Mo diffusion in bulk fcc Rh by RPBE (remark: the same calculation in r2SCAN missed its lab check) -> energy of the substitutional Mo above the most stable state of Mo there 0.00 eV, energy of the pair of substitutional Mo and a vacancy on Rh sites above the most stable state of Mo there 1.63 eV
molybdenum interfacial diffusion at the coincidence-lattice interface of Ir(111) against O-terminated SiO2 α-quartz (0001), matched at 13:4 surface cells, rotated by 13.9°, SiO2 strained by -0.4% and -0.4% by RPBE (remark: the same calculation in r2SCAN missed its lab check; an idealized interface) -> energy of the substitutional Mo above the most stable state of Mo there 0.00 eV, energy of the pair of substitutional Mo and a vacancy on Ir sites above the most stable state of Mo there 0.28 eV